otavite (CdCO3) (R-3c) by r²SCAN+rVV10 → atomisation energy per atom 5.06 eV/atom
lacunar spinel GaMo4S8 (F-43m) by r2SCAN meta-GGA → atomisation energy per atom 4.68 eV/atom
La4Ni3O10 (Cmce) by r²SCAN+rVV10 → atomisation energy per atom 6.30 eV/atom
ScCo2 (Fd-3m), on the r2SCAN structure by RPA → atomisation energy per atom 4.42 eV/atom
Cs2ZnGe3S8 (P2_1/c) by r2SCAN meta-GGA (remark: it relaxed far from the starting structure) → atomisation energy per atom 3.58 eV/atom
Ni3V2O8 (Cmce) by r2SCAN meta-GGA → atomisation energy per atom 5.51 eV/atom
EuBiW2O9 (Pnma) by r2SCAN meta-GGA → atomisation energy per atom 5.91 eV/atom
K2Mo3O10 (C2/c) by r²SCAN+rVV10 → atomisation energy per atom 5.44 eV/atom
Heusler Co2FeGe by r²SCAN+rVV10 → atomisation energy per atom 4.97 eV/atom
Y2C electride (R-3m), on the r2SCAN+rVV10 structure by RPA → atomisation energy per atom 5.66 eV/atom
monoclinic GaTe (C2/m), at the r2SCAN+rVV10 geometry by diffusion Monte Carlo → atomisation energy per atom 3.16 eV/atom
Bi2I4O13 (P212121) by r2SCAN meta-GGA → atomisation energy per atom 3.06 eV/atom
Ba2YCu4O8 (Cmmm) by r2SCAN meta-GGA → atomisation energy per atom 5.00 eV/atom
BSb (F-43m) by r2SCAN meta-GGA → atomisation energy per atom 4.04 eV/atom
AlB2-type ZrB2 (P6/mmm) by r²SCAN+rVV10 → atomisation energy per atom 7.28 eV/atom; vs observed: cohesive energy = 484.15 kcal/mol, or 6.9983 eV per atom (derived from formation enthalpy at 298 K)
NaBrO3 (P2_13) by r2SCAN meta-GGA → atomisation energy per atom 2.79 eV/atom
A15 Ti3Ir by r2SCAN meta-GGA → atomisation energy per atom 5.89 eV/atom
BaSrTi2O6 (Fm-3m) by r2SCAN meta-GGA → atomisation energy per atom 6.43 eV/atom
zhangpeishanite (BaClF) by r²SCAN+rVV10 → atomisation energy per atom 5.18 eV/atom
chalcopyrite AgInS2 (I-42d) by r2SCAN meta-GGA → atomisation energy per atom 3.36 eV/atom
HgIn2Se4 (I-4) by r²SCAN+rVV10 → atomisation energy per atom 2.98 eV/atom
CaBi2 (Cmcm) by r2SCAN meta-GGA → atomisation energy per atom 2.84 eV/atom
B2 CsI by r2SCAN meta-GGA → atomisation energy per atom 2.75 eV/atom; vs observed: cohesive energy = 534 kJ/mol, or 2.77 eV per atom (heats of formation)
Pd2Ga (Pnma) by r2SCAN meta-GGA → atomisation energy per atom 4.32 eV/atom
KTP-type KTiO(AsO4) by r2SCAN meta-GGA → atomisation energy per atom 5.18 eV/atom
LaTi2Al20 (Fd-3m) by r2SCAN meta-GGA → atomisation energy per atom 3.95 eV/atom
Heusler Ni2NbAl by r2SCAN meta-GGA → atomisation energy per atom 5.28 eV/atom
Re2Al (I4/mmm), r2SCAN-optimized structure by RPA → atomisation energy per atom 6.57 eV/atom
columbite CaNb2O6 by r2SCAN meta-GGA → atomisation energy per atom 6.66 eV/atom
CsCl-type FeAl, r2SCAN-optimized structure by RPA → atomisation energy per atom 3.98 eV/atom
CsOH (Cmc21) by r2SCAN meta-GGA → atomisation energy per atom 3.35 eV/atom
cubic Cs2AgBiCl6 by r²SCAN+rVV10 → atomisation energy per atom 3.16 eV/atom